Relaxed structures from a DFT study of these cases:
- a 2-atom Ti cluster on bare rutile TiO2(110)
- a single Ti adatom on bare rutile TiO2(110)
- a 3-atom Ti cluster on bare rutile TiO2(110)
- a 4-atom Ti cluster on bare rutile TiO2(110)
- a 5-atom Ti cluster on bare rutile TiO2(110)
- a 6-atom Ti cluster on bare rutile TiO2(110)

They can include metastable forms and reference structures, such as a clean host or a free molecule. Learned potentials proposed many of the starting structures, and made any amorphous part.

A slab (H12O78Ti42, net moment 4.2 μB), relaxed in r2SCAN+rVV10 with the first 54 atoms held:
132
Lattice="10.9719 0 0 3.3121 10.4601 0 0 0 28.6" pbc="T T F"
H 0.693 0.504 2
H 3.074 2.247 2
H 5.455 3.991 2
H 7.836 5.734 2
H 10.216 7.477 2
H 12.597 9.221 2
H 6.2 1.511 2.433
O 2.484 1.582 2.391
O 4.865 3.325 2.391
H 8.581 3.255 2.433
H 10.962 4.998 2.433
O 7.245 5.068 2.391
H 2.371 6.741 2.433
O 9.626 6.812 2.391
H 4.751 8.485 2.433
O 12.007 8.555 2.391
H 7.132 10.228 2.433
O 3.415 10.298 2.391
O 6.676 0.872 3.001
O 9.057 2.615 3.001
O 11.438 4.358 3.001
O 2.846 6.102 3.001
O 5.227 7.845 3.001
O 7.608 9.588 3.001
Ti 0 0 4.27
Ti 5.486 0 4.27
O 9.032 0.152 4.27
O 4.321 1.591 4.27
Ti 2.381 1.743 4.27
Ti 7.867 1.743 4.27
O 11.413 1.895 4.27
O 6.701 3.335 4.27
Ti 4.761 3.487 4.27
Ti 10.247 3.487 4.27
O 2.821 3.639 4.27
O 9.082 5.078 4.27
Ti 1.656 5.23 4.27
Ti 7.142 5.23 4.27
O 5.202 5.382 4.27
O 11.463 6.822 4.27
Ti 4.037 6.973 4.27
Ti 9.523 6.973 4.27
O 7.583 7.125 4.27
O 2.871 8.565 4.27
Ti 6.417 8.717 4.27
Ti 11.903 8.717 4.27
O 9.964 8.869 4.27
O 5.252 10.308 4.27
O 6.676 0.872 5.538
O 9.057 2.615 5.538
O 11.438 4.358 5.538
O 2.846 6.102 5.538
O 5.227 7.845 5.538
O 7.608 9.588 5.538
O 2.416 1.716 6.314
O 4.782 3.453 6.299
O 7.2 5.226 6.273
O 9.56 6.96 6.323
O 11.911 8.68 6.317
O 3.325 10.42 6.317
Ti 1.19 0.837 7.443
Ti 6.026 4.402 7.41
O 8.646 0.701 7.539
O 11.02 2.425 7.522
Ti 3.612 2.61 7.472
Ti 9.087 2.576 7.549
O 2.437 4.184 7.521
Ti 11.46 4.357 7.499
O 4.806 5.936 7.512
Ti 13.039 9.507 7.482
Ti 7.626 9.556 7.488
Ti 6.699 0.879 7.559
O 4.766 1.034 7.577
O 7.141 2.761 7.558
O 9.526 4.483 7.596
Ti 2.885 6.078 7.561
Ti 8.415 6.127 7.567
O 11.908 6.225 7.611
O 7.171 7.688 7.568
Ti 5.23 7.839 7.645
Ti 10.682 7.811 7.648
O 3.292 7.972 7.583
O 9.565 9.435 7.562
O 5.672 9.725 7.558
O 7.114 5.225 8.761
O 2.398 1.731 8.86
O 4.747 3.531 8.862
O 9.516 6.974 8.866
O 11.924 8.715 8.879
O 3.368 10.439 8.875
O 11.564 4.213 9.503
O 7.582 9.622 9.469
O 6.785 0.872 9.559
O 9.112 2.524 9.566
O 2.978 6.03 9.598
O 5.15 7.785 9.612
Ti 5.463 0.068 10.61
Ti 2.459 1.731 10.647
Ti 7.251 4.868 10.574
Ti 3.414 10.394 10.648
Ti 10.379 3.316 10.671
Ti 4.703 3.48 10.65
Ti 1.775 5.17 10.73
O 9.166 4.984 10.773
O 7.474 6.989 10.786
Ti 6.442 8.689 10.782
Ti 11.986 8.727 10.8
O 6.645 3.154 10.939
O 11.455 6.782 10.858
O 9.941 8.877 10.869
O 9.175 0.125 11.032
O 4.363 1.601 10.993
Ti 9.436 6.969 11.014
O 2.932 8.573 11.048
Ti 7.927 1.658 11.091
O 11.479 1.816 11.052
O 2.797 3.584 11.129
Ti 4.107 6.94 11.097
O 5.3 10.294 11.091
O 5.359 5.344 11.247
O 9.053 2.781 12.15
O 7.817 9.664 12.12
O 6.828 0.649 12.195
O 11.258 4.544 12.154
O 2.624 6.184 12.209
O 5.303 7.79 12.43
Ti 6.857 6.437 12.554
Ti 9.27 4.672 12.744
Ti 11.663 6.404 12.768
Ti 9.795 9.258 12.805
Ti 6.793 8.774 13.379
Ti 9.153 7.014 13.922

A slab (H12O78Ti42, net moment 2.5 μB), relaxed in r2SCAN+rVV10 with the first 54 atoms held:
132
Lattice="10.9719 0 0 3.3121 10.4601 0 0 0 28.6" pbc="T T F"
H 0.693 0.504 2
H 3.074 2.247 2
H 5.455 3.991 2
H 7.836 5.734 2
H 10.216 7.477 2
H 12.597 9.221 2
H 6.2 1.511 2.433
O 2.484 1.582 2.391
O 4.865 3.325 2.391
H 8.581 3.255 2.433
H 10.962 4.998 2.433
O 7.245 5.068 2.391
H 2.371 6.741 2.433
O 9.626 6.812 2.391
H 4.751 8.485 2.433
O 12.007 8.555 2.391
H 7.132 10.228 2.433
O 3.415 10.298 2.391
O 6.676 0.872 3.001
O 9.057 2.615 3.001
O 11.438 4.358 3.001
O 2.846 6.102 3.001
O 5.227 7.845 3.001
O 7.608 9.588 3.001
Ti 0 0 4.27
Ti 5.486 0 4.27
O 9.032 0.152 4.27
O 4.321 1.591 4.27
Ti 2.381 1.743 4.27
Ti 7.867 1.743 4.27
O 11.413 1.895 4.27
O 6.701 3.335 4.27
Ti 4.761 3.487 4.27
Ti 10.247 3.487 4.27
O 2.821 3.639 4.27
O 9.082 5.078 4.27
Ti 1.656 5.23 4.27
Ti 7.142 5.23 4.27
O 5.202 5.382 4.27
O 11.463 6.822 4.27
Ti 4.037 6.973 4.27
Ti 9.523 6.973 4.27
O 7.583 7.125 4.27
O 2.871 8.565 4.27
Ti 6.417 8.717 4.27
Ti 11.903 8.717 4.27
O 9.964 8.869 4.27
O 5.252 10.308 4.27
O 6.676 0.872 5.538
O 9.057 2.615 5.538
O 11.438 4.358 5.538
O 2.846 6.102 5.538
O 5.227 7.845 5.538
O 7.608 9.588 5.538
O 2.37 1.74 6.317
O 4.769 3.501 6.316
O 7.138 5.234 6.305
O 9.557 6.995 6.277
O 11.929 8.725 6.328
O 14.27 10.444 6.321
Ti 3.558 2.599 7.442
Ti 8.414 6.136 7.419
Ti 1.115 0.813 7.484
Ti 6.684 0.88 7.504
O 4.719 1.036 7.534
O 7.121 2.787 7.528
Ti 11.436 4.343 7.499
Ti 5.982 4.373 7.478
O 9.512 4.516 7.515
Ti 2.849 6.103 7.475
Ti 5.255 7.854 7.524
Ti 7.604 9.597 7.535
O 5.668 9.75 7.547
O 8.616 0.73 7.612
O 11.001 2.456 7.567
Ti 9.06 2.62 7.553
O 2.418 4.194 7.565
O 4.813 5.945 7.596
O 11.896 6.237 7.569
O 7.188 7.689 7.56
Ti 10.783 7.891 7.571
O 3.304 7.986 7.595
O 9.547 9.443 7.596
Ti 13.063 9.55 7.654
O 9.543 6.917 8.771
O 0.017 0.008 8.886
O 2.389 1.769 8.88
O 4.779 3.477 8.864
O 7.201 5.183 8.88
O 11.913 8.686 8.877
O 6.591 1.016 9.514
O 9.047 2.732 9.596
O 11.405 4.294 9.605
O 2.85 6.065 9.556
O 5.291 7.928 9.574
O 7.542 9.647 9.589
Ti 2.363 1.832 10.644
Ti 4.795 3.545 10.644
Ti 12.572 5.15 10.644
Ti 4.151 6.964 10.622
Ti 9.219 7.156 10.577
Ti 5.388 0.167 10.67
Ti 7.119 5.164 10.665
Ti 0.032 0.081 10.804
Ti 7.844 1.849 10.794
O 11.334 6.737 10.83
O 9.905 8.954 10.78
O 8.999 0.147 10.878
O 2.887 8.54 10.882
O 2.835 3.682 11.022
O 5.216 5.404 10.98
O 7.412 7.11 10.97
Ti 11.886 8.611 11.024
O 4.269 1.664 11.062
O 11.451 1.956 11.059
Ti 10.109 3.465 11.062
Ti 6.39 8.81 11.087
O 5.269 10.437 11.059
O 6.648 3.313 11.175
O 9.12 5.208 11.293
O 6.789 0.613 12.172
O 3.011 6.296 12.198
O 5.068 8.016 12.171
O 7.769 9.52 12.167
O 9.11 2.345 12.298
O 11.64 4.647 12.392
Ti 10.573 6.356 12.582
Ti 8.675 0.454 12.786
Ti 3.217 8.324 12.822
Ti 9.632 9.121 12.751
Ti 1.915 5.769 13.528
Ti 11.841 8.364 13.954

A slab (H12O78Ti42, net moment 5 μB), relaxed in r2SCAN+rVV10 with the first 54 atoms held:
132
Lattice="10.9719 0 0 3.3121 10.4601 0 0 0 28.6" pbc="T T F"
H 0.693 0.504 2
H 3.074 2.247 2
H 5.455 3.991 2
H 7.836 5.734 2
H 10.216 7.477 2
H 12.597 9.221 2
H 6.2 1.511 2.433
O 2.484 1.582 2.391
O 4.865 3.325 2.391
H 8.581 3.255 2.433
H 10.962 4.998 2.433
O 7.245 5.068 2.391
H 2.371 6.741 2.433
O 9.626 6.812 2.391
H 4.751 8.485 2.433
O 12.007 8.555 2.391
H 7.132 10.228 2.433
O 3.415 10.298 2.391
O 6.676 0.872 3.001
O 9.057 2.615 3.001
O 11.438 4.358 3.001
O 2.846 6.102 3.001
O 5.227 7.845 3.001
O 7.608 9.588 3.001
Ti 0 0 4.27
Ti 5.486 0 4.27
O 9.032 0.152 4.27
O 4.321 1.591 4.27
Ti 2.381 1.743 4.27
Ti 7.867 1.743 4.27
O 11.413 1.895 4.27
O 6.701 3.335 4.27
Ti 4.761 3.487 4.27
Ti 10.247 3.487 4.27
O 2.821 3.639 4.27
O 9.082 5.078 4.27
Ti 1.656 5.23 4.27
Ti 7.142 5.23 4.27
O 5.202 5.382 4.27
O 11.463 6.822 4.27
Ti 4.037 6.973 4.27
Ti 9.523 6.973 4.27
O 7.583 7.125 4.27
O 2.871 8.565 4.27
Ti 6.417 8.717 4.27
Ti 11.903 8.717 4.27
O 9.964 8.869 4.27
O 5.252 10.308 4.27
O 6.676 0.872 5.538
O 9.057 2.615 5.538
O 11.438 4.358 5.538
O 2.846 6.102 5.538
O 5.227 7.845 5.538
O 7.608 9.588 5.538
O 2.403 1.736 6.299
O 4.807 3.492 6.305
O 7.164 5.219 6.334
O 9.508 6.937 6.292
O 11.923 8.707 6.291
O 3.337 10.455 6.304
Ti 3.632 2.641 7.42
Ti 10.653 7.78 7.443
Ti 13.091 9.568 7.433
Ti 6.679 0.843 7.524
Ti 1.22 0.878 7.485
O 11.027 2.446 7.541
Ti 9.075 2.611 7.505
O 2.431 4.195 7.539
Ti 2.843 6.094 7.543
O 11.881 6.244 7.522
Ti 5.241 7.843 7.506
O 9.557 9.415 7.506
O 8.636 0.698 7.557
O 4.752 1.026 7.551
O 7.129 2.74 7.626
Ti 6.044 4.41 7.585
Ti 11.461 4.358 7.555
O 9.52 4.496 7.588
O 4.788 5.946 7.6
O 7.18 7.694 7.58
O 3.288 7.999 7.559
Ti 7.628 9.583 7.553
O 5.683 9.754 7.551
Ti 8.319 6.07 7.654
O 2.406 1.746 8.843
O 9.582 6.987 8.817
O 11.915 8.716 8.836
O 3.328 10.456 8.843
O 4.747 3.46 8.852
O 7.141 5.217 8.883
O 9.157 2.58 9.537
O 5.225 7.934 9.516
O 6.654 0.689 9.577
O 11.518 4.365 9.577
O 2.719 6.109 9.57
O 7.669 9.625 9.588
Ti 0.022 0.01 10.638
Ti 7.903 1.613 10.565
Ti 2.453 1.772 10.641
Ti 4.688 3.408 10.646
Ti 3.947 7.055 10.619
Ti 12.012 8.809 10.608
Ti 10.438 3.432 10.731
Ti 6.419 8.888 10.714
O 9.079 5.048 10.848
Ti 9.474 6.956 10.755
O 6.713 3.233 10.93
O 5.115 5.399 10.932
O 7.536 7.123 10.856
O 11.467 1.887 11.035
O 5.266 10.344 11.03
O 9.093 0.198 11.064
O 4.324 1.548 11.102
O 2.81 3.622 11.108
Ti 7.088 5.178 11.096
Ti 1.734 5.26 11.105
O 2.919 8.609 11.087
Ti 8.86 10.459 11.137
O 11.58 6.956 11.247
O 10.13 8.872 11.311
O 11.28 4.506 12.164
O 5.47 7.771 12.233
O 7.68 9.372 12.182
O 6.701 1.019 12.254
O 9.098 2.889 12.289
O 2.982 6.037 12.281
Ti 7.318 2.792 12.735
Ti 4.878 6.1 12.743
Ti 9.383 4.922 12.791
Ti 7.479 7.446 12.804
Ti 10.512 7.423 12.894
Ti 7.088 5.216 14.024

A slab (H12O78Ti42, net moment 1.5 μB), relaxed in r2SCAN+rVV10 with the first 54 atoms held:
132
Lattice="10.9719 0 0 3.3121 10.4601 0 0 0 28.6" pbc="T T F"
H 0.693 0.504 2
H 3.074 2.247 2
H 5.455 3.991 2
H 7.836 5.734 2
H 10.216 7.477 2
H 12.597 9.221 2
H 6.2 1.511 2.433
O 2.484 1.582 2.391
O 4.865 3.325 2.391
H 8.581 3.255 2.433
H 10.962 4.998 2.433
O 7.245 5.068 2.391
H 2.371 6.741 2.433
O 9.626 6.812 2.391
H 4.751 8.485 2.433
O 12.007 8.555 2.391
H 7.132 10.228 2.433
O 3.415 10.298 2.391
O 6.676 0.872 3.001
O 9.057 2.615 3.001
O 11.438 4.358 3.001
O 2.846 6.102 3.001
O 5.227 7.845 3.001
O 7.608 9.588 3.001
Ti 0 0 4.27
Ti 5.486 0 4.27
O 9.032 0.152 4.27
O 4.321 1.591 4.27
Ti 2.381 1.743 4.27
Ti 7.867 1.743 4.27
O 11.413 1.895 4.27
O 6.701 3.335 4.27
Ti 4.761 3.487 4.27
Ti 10.247 3.487 4.27
O 2.821 3.639 4.27
O 9.082 5.078 4.27
Ti 1.656 5.23 4.27
Ti 7.142 5.23 4.27
O 5.202 5.382 4.27
O 11.463 6.822 4.27
Ti 4.037 6.973 4.27
Ti 9.523 6.973 4.27
O 7.583 7.125 4.27
O 2.871 8.565 4.27
Ti 6.417 8.717 4.27
Ti 11.903 8.717 4.27
O 9.964 8.869 4.27
O 5.252 10.308 4.27
O 6.676 0.872 5.538
O 9.057 2.615 5.538
O 11.438 4.358 5.538
O 2.846 6.102 5.538
O 5.227 7.845 5.538
O 7.608 9.588 5.538
O 2.409 1.704 6.304
O 4.824 3.476 6.281
O 7.178 5.213 6.33
O 9.533 6.929 6.315
O 11.931 8.682 6.307
O 3.351 10.429 6.318
Ti 3.653 2.651 7.414
Ti 10.687 7.784 7.449
O 8.644 0.679 7.53
Ti 6.698 0.84 7.526
Ti 1.231 0.866 7.474
O 11.03 2.432 7.527
Ti 9.082 2.594 7.503
O 2.436 4.19 7.498
Ti 11.467 4.335 7.538
Ti 2.855 6.075 7.507
Ti 5.247 7.822 7.476
O 9.575 9.405 7.523
Ti 7.643 9.58 7.526
Ti 13.101 9.554 7.472
O 4.759 1.017 7.575
O 7.14 2.736 7.615
Ti 6.031 4.38 7.611
O 9.529 4.483 7.622
O 4.799 5.943 7.558
Ti 8.299 6.044 7.612
O 11.893 6.232 7.571
O 7.186 7.683 7.573
O 3.299 7.983 7.576
O 5.691 9.738 7.606
O 4.725 3.503 8.777
O 2.369 1.788 8.876
O 7.156 5.229 8.883
O 9.565 6.971 8.869
O 11.931 8.688 8.856
O 3.325 10.453 8.861
O 9.163 2.479 9.54
O 6.732 0.739 9.59
O 11.583 4.276 9.589
O 2.805 6.043 9.612
O 5.223 7.812 9.553
O 7.725 9.574 9.577
Ti 4.859 3.119 10.59
Ti 11.945 8.606 10.649
Ti 6.451 8.79 10.625
Ti 3.381 10.413 10.646
Ti 7.993 1.526 10.677
Ti 2.334 1.715 10.661
Ti 10.396 3.376 10.747
Ti 3.951 6.924 10.653
Ti 9.664 6.974 10.702
O 6.788 3.22 10.805
O 5.122 5.263 10.853
O 7.597 7.12 10.933
O 4.279 1.404 10.96
O 9.117 5.02 10.962
O 2.95 8.533 11.017
O 5.286 10.276 10.973
O 9.117 0.062 11.064
Ti 12.572 5.072 11.088
Ti 7.077 5.222 11.071
O 11.578 6.761 11.115
O 10.073 8.827 11.131
Ti 8.878 10.359 11.1
O 11.386 1.801 11.161
O 2.991 3.603 11.309
O 6.676 1.004 12.167
O 8.845 2.726 12.239
O 5.454 7.901 12.205
O 7.699 9.374 12.19
O 11.22 4.386 12.311
O 3.197 6.17 12.397
Ti 4.518 4.65 12.589
Ti 6.835 2.899 12.767
Ti 9.287 4.479 12.804
Ti 7.413 7.538 12.861
Ti 4.633 7.017 13.552
Ti 6.852 5.226 13.968

A slab (H12O78Ti42, net moment 7.5 μB), relaxed in r2SCAN+rVV10 with the first 54 atoms held:
132
Lattice="10.9719 0 0 3.3121 10.4601 0 0 0 28.6" pbc="T T F"
H 0.693 0.504 2
H 3.074 2.247 2
H 5.455 3.991 2
H 7.836 5.734 2
H 10.216 7.477 2
H 12.597 9.221 2
H 6.2 1.511 2.433
O 2.484 1.582 2.391
O 4.865 3.325 2.391
H 8.581 3.255 2.433
H 10.962 4.998 2.433
O 7.245 5.068 2.391
H 2.371 6.741 2.433
O 9.626 6.812 2.391
H 4.751 8.485 2.433
O 12.007 8.555 2.391
H 7.132 10.228 2.433
O 3.415 10.298 2.391
O 6.676 0.872 3.001
O 9.057 2.615 3.001
O 11.438 4.358 3.001
O 2.846 6.102 3.001
O 5.227 7.845 3.001
O 7.608 9.588 3.001
Ti 0 0 4.27
Ti 5.486 0 4.27
O 9.032 0.152 4.27
O 4.321 1.591 4.27
Ti 2.381 1.743 4.27
Ti 7.867 1.743 4.27
O 11.413 1.895 4.27
O 6.701 3.335 4.27
Ti 4.761 3.487 4.27
Ti 10.247 3.487 4.27
O 2.821 3.639 4.27
O 9.082 5.078 4.27
Ti 1.656 5.23 4.27
Ti 7.142 5.23 4.27
O 5.202 5.382 4.27
O 11.463 6.822 4.27
Ti 4.037 6.973 4.27
Ti 9.523 6.973 4.27
O 7.583 7.125 4.27
O 2.871 8.565 4.27
Ti 6.417 8.717 4.27
Ti 11.903 8.717 4.27
O 9.964 8.869 4.27
O 5.252 10.308 4.27
O 6.676 0.872 5.538
O 9.057 2.615 5.538
O 11.438 4.358 5.538
O 2.846 6.102 5.538
O 5.227 7.845 5.538
O 7.608 9.588 5.538
O 10.92 0.043 6.324
O 2.377 1.753 6.341
O 4.737 3.51 6.323
O 7.13 5.227 6.302
O 9.511 7.025 6.304
O 11.906 8.77 6.319
Ti 8.404 6.052 7.419
Ti 1.078 0.865 7.503
Ti 6.707 0.886 7.484
O 4.742 1.127 7.513
Ti 3.505 2.639 7.508
Ti 9.041 2.628 7.518
O 2.403 4.22 7.547
Ti 5.939 4.352 7.466
Ti 11.439 4.362 7.502
O 9.507 4.524 7.473
Ti 2.845 6.11 7.521
O 11.9 6.275 7.515
Ti 10.8 7.856 7.514
O 5.571 9.75 7.481
Ti 7.44 9.823 7.46
O 11.01 2.493 7.594
O 7.098 2.785 7.594
O 4.816 5.968 7.56
Ti 5.198 7.838 7.571
O 3.303 8.019 7.584
Ti 13.067 9.591 7.648
O 8.641 0.747 7.681
O 7.222 7.722 7.731
O 9.414 9.366 7.774
O 11.858 8.755 8.834
O 0.039 0.048 8.89
O 4.747 3.517 8.897
O 7.146 5.191 8.864
O 9.599 6.79 8.866
O 2.411 1.803 8.959
Ti 8.417 8.305 9.222
O 6.589 0.947 9.523
O 11.437 4.451 9.538
O 2.909 6.064 9.486
O 5.228 7.941 9.607
O 7.275 9.852 9.596
O 9.084 2.854 9.653
Ti 7.849 1.817 10.58
Ti 7.034 5.248 10.649
Ti 4.709 3.678 10.69
Ti 4.011 7.033 10.692
O 9.683 8.873 10.687
Ti 0.087 0.167 10.824
Ti 5.352 0.23 10.784
Ti 2.355 1.88 10.769
O 11.474 6.934 10.811
O 7.561 7.221 10.798
O 2.832 8.661 10.792
O 9.053 0.336 10.896
Ti 10.42 3.714 10.87
Ti 1.724 5.291 10.866
Ti 9.527 6.755 10.908
Ti 11.763 8.869 10.863
O 5.143 5.504 11.123
O 11.351 2.069 11.18
O 6.556 3.373 11.243
O 2.825 3.773 11.189
O 8.895 5.006 11.207
Ti 6.28 8.841 11.151
O 1.932 0.024 11.265
O 4.452 1.837 11.512
O 11.273 4.816 12.206
O 2.615 6.546 12.218
O 4.94 8.07 12.231
O 7.691 9.483 12.241
O 8.177 1.983 12.526
Ti 6.269 1.761 12.692
Ti 3.054 8.464 12.725
Ti 9.541 9.236 12.725
Ti 11.635 6.743 12.774
Ti 8.655 0.106 12.867
O 6.862 0.176 13.816

A slab (H12O78Ti42, net moment 2.2 μB), relaxed in PBEsol with the first 54 atoms held:
132
Lattice="10.9719 0 0 3.3121 10.4601 0 0 0 28.6" pbc="T T F"
H 0.693 0.504 2
H 3.074 2.247 2
H 5.455 3.991 2
H 7.836 5.734 2
H 10.216 7.477 2
H 12.597 9.221 2
H 6.2 1.511 2.433
O 2.484 1.582 2.391
O 4.865 3.325 2.391
H 8.581 3.255 2.433
H 10.962 4.998 2.433
O 7.245 5.068 2.391
H 2.371 6.741 2.433
O 9.626 6.812 2.391
H 4.751 8.485 2.433
O 12.007 8.555 2.391
H 7.132 10.228 2.433
O 3.415 10.298 2.391
O 6.676 0.872 3.001
O 9.057 2.615 3.001
O 11.438 4.358 3.001
O 2.846 6.102 3.001
O 5.227 7.845 3.001
O 7.608 9.588 3.001
Ti 0 0 4.27
Ti 5.486 0 4.27
O 9.032 0.152 4.27
O 4.321 1.591 4.27
Ti 2.381 1.743 4.27
Ti 7.867 1.743 4.27
O 11.413 1.895 4.27
O 6.701 3.335 4.27
Ti 4.761 3.487 4.27
Ti 10.247 3.487 4.27
O 2.821 3.639 4.27
O 9.082 5.078 4.27
Ti 1.656 5.23 4.27
Ti 7.142 5.23 4.27
O 5.202 5.382 4.27
O 11.463 6.822 4.27
Ti 4.037 6.973 4.27
Ti 9.523 6.973 4.27
O 7.583 7.125 4.27
O 2.871 8.565 4.27
Ti 6.417 8.717 4.27
Ti 11.903 8.717 4.27
O 9.964 8.869 4.27
O 5.252 10.308 4.27
O 6.676 0.872 5.538
O 9.057 2.615 5.538
O 11.438 4.358 5.538
O 2.846 6.102 5.538
O 5.227 7.845 5.538
O 7.608 9.588 5.538
O 2.408 1.704 6.316
O 4.822 3.49 6.277
O 7.175 5.227 6.333
O 9.528 6.933 6.324
O 11.925 8.669 6.323
O 3.361 10.424 6.327
Ti 3.658 2.665 7.41
Ti 13.092 9.556 7.447
O 8.639 0.671 7.507
Ti 6.707 0.842 7.541
Ti 1.232 0.872 7.485
O 11.033 2.433 7.502
Ti 9.077 2.597 7.51
O 2.441 4.204 7.512
Ti 11.452 4.324 7.513
Ti 2.842 6.086 7.483
Ti 5.248 7.82 7.484
Ti 10.655 7.769 7.485
O 9.571 9.408 7.536
Ti 7.639 9.599 7.52
O 4.754 1.023 7.568
O 7.134 2.741 7.601
Ti 6.04 4.385 7.596
O 9.526 4.487 7.61
O 4.791 5.952 7.583
Ti 8.3 6.057 7.64
O 11.897 6.235 7.59
O 7.179 7.693 7.595
O 3.303 7.987 7.597
O 5.685 9.741 7.63
O 4.728 3.501 8.774
O 0.003 0.007 8.876
O 2.357 1.812 8.903
O 7.14 5.235 8.887
O 9.554 6.968 8.893
O 11.951 8.698 8.886
O 9.173 2.441 9.483
O 6.744 0.768 9.582
O 11.542 4.234 9.552
O 5.234 7.81 9.624
O 7.751 9.616 9.576
O 2.786 6.052 9.697
Ti 4.84 3.145 10.585
Ti 6.49 8.834 10.634
Ti 3.391 10.437 10.649
Ti 8.029 1.573 10.709
Ti 2.327 1.753 10.678
Ti 3.973 6.915 10.687
Ti 12.014 8.638 10.651
O 6.781 3.245 10.8
Ti 10.293 3.352 10.819
O 5.093 5.229 10.844
Ti 9.655 6.952 10.777
O 9.068 5.017 10.898
O 7.601 7.131 10.906
O 4.256 1.422 10.985
Ti 12.46 4.995 10.958
Ti 7.04 5.241 11.038
O 2.963 8.543 11.044
O 5.308 10.318 10.957
Ti 8.92 10.413 11.043
O 9.112 0.049 11.089
O 11.575 6.781 11.067
O 10.129 8.803 11.063
O 11.388 1.807 11.207
O 2.97 3.651 11.348
O 6.662 1.049 12.173
O 8.834 2.764 12.18
O 7.832 9.371 12.172
O 11.211 4.48 12.266
O 5.646 8.082 12.317
Ti 4.516 4.657 12.629
O 3.551 6.368 12.589
Ti 6.818 2.923 12.735
Ti 9.258 4.566 12.764
Ti 7.593 7.549 12.807
Ti 4.92 7.143 13.635
Ti 6.796 5.271 13.859

A slab (H12O78Ti42, net moment 0.3 μB), relaxed in rev-vdW-DF2 with the first 54 atoms held:
132
Lattice="10.9719 0 0 3.3121 10.4601 0 0 0 28.6" pbc="T T F"
H 0.693 0.504 2
H 3.074 2.247 2
H 5.455 3.991 2
H 7.836 5.734 2
H 10.216 7.477 2
H 12.597 9.221 2
H 6.2 1.511 2.433
O 2.484 1.582 2.391
O 4.865 3.325 2.391
H 8.581 3.255 2.433
H 10.962 4.998 2.433
O 7.245 5.068 2.391
H 2.371 6.741 2.433
O 9.626 6.812 2.391
H 4.751 8.485 2.433
O 12.007 8.555 2.391
H 7.132 10.228 2.433
O 3.415 10.298 2.391
O 6.676 0.872 3.001
O 9.057 2.615 3.001
O 11.438 4.358 3.001
O 2.846 6.102 3.001
O 5.227 7.845 3.001
O 7.608 9.588 3.001
Ti 0 0 4.27
Ti 5.486 0 4.27
O 9.032 0.152 4.27
O 4.321 1.591 4.27
Ti 2.381 1.743 4.27
Ti 7.867 1.743 4.27
O 11.413 1.895 4.27
O 6.701 3.335 4.27
Ti 4.761 3.487 4.27
Ti 10.247 3.487 4.27
O 2.821 3.639 4.27
O 9.082 5.078 4.27
Ti 1.656 5.23 4.27
Ti 7.142 5.23 4.27
O 5.202 5.382 4.27
O 11.463 6.822 4.27
Ti 4.037 6.973 4.27
Ti 9.523 6.973 4.27
O 7.583 7.125 4.27
O 2.871 8.565 4.27
Ti 6.417 8.717 4.27
Ti 11.903 8.717 4.27
O 9.964 8.869 4.27
O 5.252 10.308 4.27
O 6.676 0.872 5.538
O 9.057 2.615 5.538
O 11.438 4.358 5.538
O 2.846 6.102 5.538
O 5.227 7.845 5.538
O 7.608 9.588 5.538
O 2.405 1.702 6.321
O 4.824 3.479 6.291
O 7.181 5.217 6.343
O 9.528 6.933 6.335
O 11.919 8.678 6.33
O 3.352 10.433 6.334
Ti 3.653 2.655 7.428
O 8.639 0.676 7.541
Ti 1.231 0.867 7.503
O 11.034 2.434 7.541
Ti 9.085 2.6 7.526
O 2.439 4.19 7.519
Ti 2.849 6.084 7.536
Ti 5.246 7.821 7.498
Ti 10.664 7.771 7.496
Ti 13.094 9.557 7.47
Ti 6.701 0.842 7.554
O 4.753 1.019 7.596
O 7.136 2.739 7.632
Ti 11.47 4.331 7.589
Ti 6.036 4.384 7.612
O 9.528 4.489 7.646
O 4.798 5.942 7.576
O 11.892 6.239 7.603
O 7.185 7.686 7.595
O 3.295 7.989 7.59
O 9.575 9.408 7.558
Ti 7.638 9.585 7.56
O 5.689 9.745 7.627
Ti 8.302 6.051 7.656
O 4.73 3.492 8.81
O 2.36 1.794 8.926
O 7.14 5.228 8.917
O 9.55 6.971 8.925
O 11.943 8.707 8.915
O 3.318 10.458 8.907
O 9.185 2.462 9.54
O 6.724 0.765 9.631
O 11.591 4.298 9.63
O 2.812 6.043 9.639
O 5.21 7.834 9.568
O 7.726 9.579 9.615
Ti 4.841 3.124 10.619
Ti 8.005 1.578 10.717
Ti 2.328 1.74 10.711
Ti 3.977 6.917 10.697
Ti 11.998 8.658 10.691
Ti 6.448 8.795 10.682
Ti 3.374 10.429 10.693
Ti 10.367 3.402 10.826
Ti 9.646 6.963 10.803
O 6.791 3.231 10.857
O 9.095 5.024 10.949
O 5.099 5.231 10.89
O 4.256 1.399 11.021
O 7.576 7.117 10.959
O 5.292 10.301 11.028
O 9.102 0.067 11.146
Ti 1.614 5.081 11.125
Ti 7.054 5.222 11.078
O 11.553 6.805 11.089
O 2.945 8.535 11.082
O 10.093 8.812 11.126
Ti 8.884 10.378 11.14
O 11.394 1.816 11.236
O 2.985 3.593 11.341
O 6.652 1.033 12.245
O 5.457 7.873 12.218
O 8.857 2.77 12.259
O 7.733 9.346 12.259
O 11.253 4.496 12.361
O 3.14 6.157 12.448
Ti 4.504 4.666 12.668
Ti 6.859 2.91 12.82
Ti 9.307 4.559 12.825
Ti 7.468 7.505 12.893
Ti 4.627 6.987 13.564
Ti 6.8 5.244 13.921
